Q: What does DD-PBE0 on HSE06 geometries give for Zn on Ga's site next to Zn on Ga's site in wurtzite GaN in P63mc (charge 0, spin 1, about Cs symmetry, nucleus: Ga with 4 N at 1.93 to 1.95 Å, 1.93 Å from the atom with the most spin) (remark: probably depends on the cell's size; the isotropic part lacks core polarization)?
A: The isotropic ⁶⁹Ga hyperfine coupling a is -50.5 MHz and the axial ⁶⁹Ga hyperfine coupling b (A∥ = a + 2b) is -0.54 MHz.

Q: What does PBEsol on HSE06 geometries give for Ge on Ga's site next to N on O's site in β-Ga2O3 in C2/m (charge +1, spin 1/2, on the Ga site with 4 O at a mean 1.84 Å and the O site with 3 Ga at a mean 1.87 Å, about C1 symmetry, nucleus: Ga with 4 O at 1.82 to 1.87 Å, 3.39 Å from the atom with the most spin) (remark: the isotropic part lacks core polarization)?
A: The isotropic ⁶⁹Ga hyperfine coupling a is -11.8 MHz and the axial ⁶⁹Ga hyperfine coupling b (A∥ = a + 2b) is 0.49 MHz.